DFT results

formula  system  theory  remark  result
In$_2$O$_3$ in the amorphous phase  In atom (with a share of the trapped electrons; neighbours O at 2.19, 2.21, 2.32, 2.36 and 2.38 Å; nearest metal In at 2.89 Å; 3.18 Å from the defect) at interstitial H (charge -1; as a hydroxyl; nearest metals In at 2.7 Å, In at 2.7 Å, In at 2.8 Å, In at 3.0 Å and In at 3.1 Å)  HSE06 on r²SCAN geometries  such values missed their lab check, which had only other elements; a learned potential made the glass; it may ionize in a larger cell; metals trap two of the electrons, and in HSE06 such forms are almost never as stable as charge +1  ¹¹⁵In NMR quadrupolar coupling parameter C_Q -263 MHz; asymmetry parameter η of the electric field gradient tensor 0.56
amorphous oxide with a metal composition of In:Ga:Zn = 3:1:1  In atom (bonded to 5 O; 3.78 Å from the defect) at an O vacancy holding two H (charge 0; as two H on metals; the missing O was bonded to 2 In and 2 Zn; nearest metals Zn at 1.9 Å, In at 2.2 Å, Zn at 2.5 Å, In at 2.5 Å and Zn at 3.0 Å)  LAK on r²SCAN geometries  such values missed their lab check, which had only other elements; a learned potential made the glass  ¹¹⁵In NMR quadrupolar coupling parameter C_Q 288 MHz
amorphous oxide with a metal composition of In:Ga:Zn = 10:1:1  In atom (bonded to 6 O; 3.14 Å from the defect) at interstitial H (charge -1; as a hydroxyl; nearest metals In at 2.4 Å, In at 2.5 Å, In at 2.6 Å, In at 2.9 Å and In at 3.1 Å)  DFT-r2SCAN  such values missed their lab check, which had only other elements; a learned potential made the glass; it may ionize in a larger cell; metals trap two of the electrons, and in HSE06 such forms are almost never as stable as charge +1  ¹¹⁵In NMR quadrupolar coupling parameter C_Q -120 MHz; asymmetry parameter η of the electric field gradient tensor 0.36
amorphous In-Ga-Zn oxide (In:Ga:Zn = 4:2:3)  In atom (bonded to 6 O; 2.90 Å from the defect) at an O vacancy holding two H (charge +2; as one H on metal and a hydroxyl; the missing O was bonded to 2 In and 2 Ga; nearest metals Ga at 1.8 Å, Ga at 2.2 Å, In at 2.4 Å, In at 2.5 Å and Zn at 3.5 Å)  HSE06 on r²SCAN geometries  such values missed their lab check, which had only other elements; a learned potential made the glass; the sign means little, as η is near 1  ¹¹⁵In NMR quadrupolar coupling parameter C_Q -192 MHz
amorphous InGaZnO4  In atom (bonded to 6 O; 3.09 Å from the defect) at an O vacancy holding one H (charge -1; as H on metal; the missing O was bonded to 3 In and 1 Zn; nearest metals Zn at 1.6 Å, In at 1.9 Å, In at 2.4 Å, In at 2.4 Å and Ga at 3.5 Å)  HSE06 on r²SCAN geometries  such values missed their lab check, which had only other elements; a learned potential made the glass; metals trap two of the electrons, and in HSE06 such forms are almost never as stable as charge +1  ¹¹⁵In NMR quadrupolar coupling parameter C_Q 293 MHz
amorphous oxide with a metal composition of In:Ga:Zn = 2:1:1  In atom (bonded to 6 O; 3.32 Å from the defect) at interstitial H (charge -1; as a hydroxyl; nearest metals Ga at 2.5 Å, Ga at 2.6 Å, In at 2.8 Å, Ga at 3.1 Å and Ga at 3.1 Å)  HSE06 on r²SCAN geometries  such values missed their lab check, which had only other elements; a learned potential made the glass; it may ionize in a larger cell; metals trap two of the electrons, and in HSE06 such forms are almost never as stable as charge +1; includes a lasting rearrangement of the glass; the sign means little, as η is near 1  ¹¹⁵In NMR quadrupolar coupling parameter C_Q 71 MHz
non-crystalline In-Ga oxide of metal composition In:Ga = 2:1  In atom (bonded to 5 O; to 6 O without the defect; 2.43 Å from the defect) at an O vacancy (charge +2; the missing O was bonded to 1 In and 2 Ga; nearest metals Ga at 2.3 Å, Ga at 2.4 Å, In at 2.4 Å, Ga at 3.1 Å and Ga at 3.1 Å)  LAK on r²SCAN geometries  such values missed their lab check, which had only other elements; a learned potential made the glass; the structure isn't a minimum in HSE06; includes a lasting rearrangement of the glass  ¹¹⁵In NMR quadrupolar coupling parameter C_Q 218 MHz
amorphous oxide with a metal composition of In:Ga:Zn = 3:1:2  In atom (bonded to 5 O at 2.07 to 2.23 Å), defect-free, quenched sample 5  LAK on r²SCAN geometries  such values missed their lab check, which had only other elements; a learned potential made the glass  ¹¹⁵In NMR quadrupolar coupling parameter C_Q 321 MHz
non-crystalline In-Ga oxide of metal composition In:Ga = 1:1  In atom (bonded to 5 O at 2.08 to 2.21 Å), defect-free, quenched sample 4  r²SCAN with semicore states  such values missed their lab check, which had only other elements; a learned potential made the glass  ¹¹⁵In NMR quadrupolar coupling parameter C_Q 195 MHz
amorphous oxide with a metal composition of In:Ga:Zn = 2:1:2  In atom (bonded to 5 O at 2.06 to 2.28 Å), defect-free, quenched sample 4  DFT-r2SCAN  such values missed their lab check, which had only other elements; a learned potential made the glass  ¹¹⁵In NMR quadrupolar coupling parameter C_Q 243 MHz; asymmetry parameter η of the electric field gradient tensor 0.63
non-crystalline In-Zn oxide of metal composition In:Zn = 1:1  In atom (bonded to 5 O; 3.52 Å from the defect) at interstitial H (charge +1; as a hydroxyl; nearest metals Zn at 2.5 Å, In at 2.6 Å, In at 2.6 Å, Zn at 2.6 Å and Zn at 2.9 Å)  HSE06 on r²SCAN geometries  such values missed their lab check, which had only other elements; a learned potential made the glass; includes a lasting rearrangement of the glass  ¹¹⁵In NMR quadrupolar coupling parameter C_Q -104 MHz
amorphous In-Ga-Zn oxide (In:Ga:Zn = 1:1:2)  In atom (bonded to 5 O and 1 H; to 6 O without the defect; 1.88 Å from the defect) at an O vacancy holding one H (charge -1; as H on metal; the missing O was bonded to 3 In and 1 Zn; nearest metals Zn at 1.9 Å, In at 2.2 Å, In at 2.6 Å, In at 3.1 Å and Zn at 3.7 Å)  HSE06 on r²SCAN geometries  such values missed their lab check, which had only other elements; a learned potential made the glass; metals trap two of the electrons, and in HSE06 such forms are almost never as stable as charge +1; includes a lasting rearrangement of the glass  ¹¹⁵In NMR quadrupolar coupling parameter C_Q 206 MHz
non-crystalline In-Ga oxide of metal composition In:Ga = 3:1  In atom (bonded to 5 O at 2.04 to 2.22 Å), defect-free, quenched sample 1  DFT-r2SCAN  such values missed their lab check, which had only other elements; a learned potential made the glass  ¹¹⁵In NMR quadrupolar coupling parameter C_Q -203 MHz; asymmetry parameter η of the electric field gradient tensor 0.60
amorphous In-Ga-Zn oxide (In:Ga:Zn = 5:1:6)  In atom (bonded to 5 O; 3.95 Å from the defect) at an O vacancy holding one H (charge +1; as H on metal; the missing O was bonded to 2 In and 2 Zn; nearest metals Zn at 2.0 Å, In at 2.3 Å, Zn at 2.4 Å, In at 2.5 Å and Zn at 2.9 Å)  HSE06 on r²SCAN geometries  such values missed their lab check, which had only other elements; a learned potential made the glass  ¹¹⁵In NMR quadrupolar coupling parameter C_Q 285 MHz
non-crystalline In-Zn oxide of metal composition In:Zn = 1:2  In atom (bonded to 6 O; 2.91 Å from the defect) at interstitial H (charge -1; as a hydroxyl; nearest metals Zn at 2.5 Å, Zn at 2.5 Å, Zn at 2.7 Å, In at 2.9 Å and Zn at 3.1 Å)  DFT-r2SCAN  such values missed their lab check, which had only other elements; a learned potential made the glass; it may ionize in a larger cell; metals trap two of the electrons, and in HSE06 such forms are almost never as stable as charge +1; includes a lasting rearrangement of the glass  ¹¹⁵In NMR quadrupolar coupling parameter C_Q 249 MHz; asymmetry parameter η of the electric field gradient tensor 0.83
amorphous In-Ga-Zn oxide (In:Ga:Zn = 5:1:3)  In atom (bonded to 5 O at 2.10 to 2.17 Å), defect-free, quenched sample 2  LAK on r²SCAN geometries  such values missed their lab check, which had only other elements; a learned potential made the glass  ¹¹⁵In NMR quadrupolar coupling parameter C_Q 273 MHz